Calculated properties

compound; space group; case; theory; remark; electron affinity [eV]
CdHgS2(10-10) surface; #166; thickness t = 5.9 Å; SG4; -; 4.0
HgSe6Sn5(010) surface; #12; thickness t = 12.5 Å; HSE06; doubtful: this k-mesh is coarse for a metal; 3.8
CsAu2P; Cmcm; (010) surface, 14.4 Å film; PBEsol; -; 2.4
RhSbO4; P21/c; (010) surface, 6.9 Å film; MS-PBEl; -; 5.5